Computed values

compound, space group, functional, result
PtNiLa2N, P4/mmm, r2SCAN, modulus of the nickel nuclear quadrupole coupling e²Qq/h 19.7 MHz; highest NQR transition frequency for Ni 9.83 MHz; N-site V_zz 1.75 ×10²¹ V/m²; EFG asymmetry parameter η at the N site 0.00; modulus of the nitrogen nuclear quadrupole coupling e²Qq/h 0.866 MHz; highest NQR transition frequency for N 0.649 MHz
La3Mg2In4, C2/m, r2SCAN, R at λ = 450 nm 52 %; R at λ = 550 nm 52 %; R at λ = 633 nm 54 %; R at λ = 650 nm 54 %
MoNCl3 (molybdenum nitride trichloride), P-1, HSE06, calculated minimum direct band gap 2.71 eV; calculated band gap including spin-orbit coupling 2.69 eV
Sc6Sb5Se, C2/m, r2SCAN, calculated band gap including spin-orbit coupling 0.00 eV
FeCu4BiPbS6, Pmc2_1, r2SCAN, 3d orbital population per Cu atom (occupied states) 9.7; centroid of the occupied Cu 3d PDOS (E_VBM = 0) -2.27 eV; 3d orbital population per Fe atom (occupied states) 6.4; centroid of the occupied Fe 3d PDOS (E_VBM = 0) -3.95 eV; 3p orbital population per S atom (occupied states) 4.8; centroid of the occupied S 3p PDOS (E_VBM = 0) -3.93 eV
InHfCu2, Fm-3m, r2SCAN, interband imaginary permittivity ε″ at 3 eV 11; interband imaginary permittivity ε″ at 5 eV 14
Pu3PaNa3Se8, R-3m, r2SCAN+rVV10, d_NN(Pa–Se) 2.86 Å; d_NN(Pu–Se) 2.92 Å; d_NN(Na–Se) 3.02 Å
PdIrMg2, Fm-3m, r2SCAN, interband imaginary permittivity ε″ at 0.5 eV 25; interband imaginary permittivity ε″ at 0.75 eV 30; interband imaginary permittivity ε″ at 1 eV 29; interband imaginary permittivity ε″ at 1.25 eV 27; interband imaginary permittivity ε″ at 1.5 eV 23; interband imaginary permittivity ε″ at 2 eV 15
Cr4WV5, P4/mmm, r2SCAN, stiffness matrix element C11 292 GPa; stiffness matrix element C12 63.4 GPa; stiffness matrix element C13 84.9 GPa; stiffness matrix element C33 288 GPa; stiffness matrix element C44 43.9 GPa; stiffness matrix element C66 51.2 GPa
BiFe2Sc6, Immm, r2SCAN, 6p orbital population per Bi atom (occupied states) 4.0; mean energy of the filled bismuth 6p states measured from the Fermi level -3.49 eV
AlPdAu2, Fmmm, r2SCAN, DOS(E_F) 0.29 per eV per atom
In3Rh4Y, R-3m, r2SCAN, mean imaginary part of the interband dielectric function from 800 to 2500 nm 26